Computed values

formula & system & method & remark & activation barrier relative to the adsorbed state [eV] \\
\hline
bare TiN(100) & reaction [CH3O3S]* + MoO2Cl2 → Cl* + [CH3O3S]MoO2Cl* at a full inhibitor layer of methanesulfonic acid (bound by MeSO3H → CH3SO3* + ½ H2; 5.6 per nm²), 1.78 nm² cell & optB88-vdW//r2SCAN+rVV10 & not checked against measurements; from a constrained structure, not a true saddle; its electronic state is in doubt & 4.62 \\